An atomically thin sheet of zirconium disulphide (biaxial in-plane strain ε = -0.75%) was studied in DFT-LDA, where its E<sub>strain</sub> equals 1.651 meV/atom and its mean in-plane 2D stress (positive = tensile) equals -0.752 N/m. Within RPBE+SOC, an atomically thin sheet of SnZrSe<sub>4</sub> is found to have an average DOS within approximately ±0.2 eV of the Fermi level of 0.192 states/eV per atom. Zn<sub>2</sub>SnSiO<sub>6</sub> (R3) (+1% (11-20) biaxial strain) was studied in DFT (r2SCAN), where its effective mass of electrons equals 0.27 m_e. TaP (P-6m2) (+2.4% biaxial strain in the (0001) plane, other dimensions held) was studied in DFT (r2SCAN), where its average DOS within approximately ±0.2 eV of the Fermi level equals 0.154 states/eV per atom, its mean carrier speed at the Fermi energy equals 4.202 10⁵ m/s, its E<sub>strain</sub> equals 23.23 meV/atom and its half-trace of the in-plane stress tensor (compression negative) equals 9.420 GPa. Within GW (G0W0 from PBE), AlBNAs (P3m1) is found to have a calculated band gap of 1.28 eV. MnRuCo<sub>2</sub>Pt<sub>2</sub>Ni<sub>2</sub> (P4/mmm) (-3.6% (001) biaxial strain) was studied in DFT (r2SCAN), where its average DOS within approximately ±0.4 eV of the Fermi level equals 0.747 states/eV per atom, its spin polarization P close to the Fermi level equals -12.59 %, its maximum atom-resolved spin moment equals 3.658 Bohr magnetons, its E<sub>strain</sub> equals 29.55 meV/atom and its half-trace of the in-plane stress tensor (compression negative) equals -11.03 GPa. GeSi<sub>13</sub> (R3m) (ε = -3% along [1-100], all other strain components zero) was studied in DFT (PBE), where its calculated smallest direct gap equals 1.385 eV. Within PBEsol+U, Mg3Hg3S5Se (P3m1) (remark: doubtful: the gap is so narrow that the bands may be crossed or inverted) is found to have a calculated smallest direct gap of 0.117 eV. Within PBE+D3(BJ), α-anhydrous magnesium chloride (R-3m) (+1% (0001) biaxial strain) is found to have a wavenumber of the lowest-lying optical phonon at the Brillouin zone centre (negative if imaginary) of 155.6 cm^-1 and an average high-frequency dielectric constant of 2.857. Within MACE-MPA-0 (machine-learned potential), BeGeBi<sub>2</sub> (R3m) is found to have a cell volume per atom of 28.4 Å3/atom. trigermanium tetranitride (P31c) (under biaxial strain of +4.5% in the (0001) plane, other dimensions fixed) was studied in DFT (PBE), where its calculated band gap equals 1.16 eV. Within DFT (r2SCAN), Tl<sub>2</sub>MnCrF<sub>7</sub> (Imma) is found to have a maximum atom-resolved spin moment of 4.620 Bohr magnetons. Mg<sub>2</sub>CdZnO<sub>4</sub> (Pm) was studied in DFT (PBE), where its cell volume per atom equals 13.4 Å3/atom. Within HSE06@PBE, Cs2Na2Sb2O5 (Cm) is found to have a calculated smallest direct gap of 3.909 eV. W<sub>2</sub>Mo<sub>5</sub>N<sub>7</sub> (P-6m2) was studied in DFT-LDA (remark: doubtful: it includes the strain energy of another functional's geometry), where its ΔE<sub>f</sub> equals -0.68 eV/atom. cubic spinel zinc indate was studied in DFT (PBEsol), where its crystal density equals 6.688 g cm⁻³, its mean nearest-neighbor separation equals 2.068 angstrom, its lattice parameter along the a axis equals 8.934 angstrom and its avg. NN distance at the Zn site (4 neighbors) equals 2.022 angstrom. Sr<sub>2</sub>TiSnO<sub>6</sub> (I4/m) was studied in SCAN (remark: doubtful: it includes the strain energy of another functional's geometry), where its ΔE<sub>f</sub> equals -3.03 eV/atom. Li2CdSn (P-6m2) was studied in WC, where its average DOS within approximately ±0.2 eV of the Fermi level equals 0.472 states/eV per atom and its mean carrier speed at the Fermi energy equals 8.636 10⁵ m/s. Within revPBE, dinickel germanide (P6<sub>3</sub>/mmc) (at 10 gigapascals) is found to have a cell volume per atom of 11.7 Å3/atom. Within DFT (r2SCAN), beta-cobalt metal is found to have a magnetic moment of 1.87 μB/atom. As measured, it has a saturation moment per atom of 1.7 μB (close-packed cubic). Pb<sub>2</sub>HfTiO<sub>6</sub> (Pmm2) was studied in r2SCANh, where its calculated band gap equals 3.50 eV. lanthanum yttriate (P3m1) was studied in PW91, where its effective mass of electrons equals 1.03 m_e. Within SevenNet-l3i5 (machine-learned potential), Pd2TeSe (P-6m2) is found to have a ΔE<sub>f</sub> of -0.14 eV/atom. CdZnSe2 (P3m1) was studied in DFT (PBEsol), where its ΔE<sub>f</sub> equals -0.59 eV/atom. Within DFT (PBE), platinous sulfide (P4<sub>2</sub>/m) (at the lattice parameters of PdS) is found to have a mean nearest-neighbor separation of 2.346 angstrom and an avg. NN distance at the Pt site (4 neighbors) of 2.363 angstrom. CuInBr<sub>4</sub> (P3m1) was studied in PBE+D3(BJ), where its crystal density equals 5.324 g cm⁻³, its mean nearest-neighbor separation equals 2.742 angstrom, its lattice parameter along the a axis equals 3.877 angstrom, its c equals 11.93 angstrom and its avg. NN distance at the Cu site (6 neighbors) equals 2.629 angstrom. Sc<sub>4</sub>In<sub>3</sub>YN<sub>8</sub> (Pm) was studied in MACE-MPA-0 (machine-learned potential), where its ΔE<sub>f</sub> equals -1.06 eV/atom. Within MACE-MPA-0 (machine-learned potential), CdHgSSe (P3m1) (remark: without LO-TO splitting) is found to have an ω<sub>max</sub>(Γ) of 236 cm^-1. PtOTe (P3m1) was studied in DFT (PBEsol) (remark: doubtful: it includes the strain energy of another functional's geometry), where its ΔE<sub>f</sub> equals -0.22 eV/atom. γ-tungstia (under biaxial strain of +2% in the (001) plane, other dimensions fixed) was studied in DFT (PBEsol) (remark: doubtful), where its orientationally averaged effective hole mass (harmonic average) equals 1.747 m_e. Mg<sub>2</sub>CdZnSe<sub>4</sub> (P4/mmm) (-1.5% (110) biaxial strain) was studied in DFT (r2SCAN), where its lattice parameter along the a axis equals 5.490 angstrom, its c equals 5.428 angstrom, its crystal density equals 5.506 g cm⁻³, its mean nearest-neighbor separation equals 2.714 angstrom, its shortest Se nearest-neighbour distance equals 2.714 angstrom and its maximum first-shell Se–neighbour separation r<sub>max</sub> equals 2.745 angstrom. NaVF<sub>5</sub> (Pnma) was studied in PBE+U, where its magnetic moment equals 0.14 μB/atom.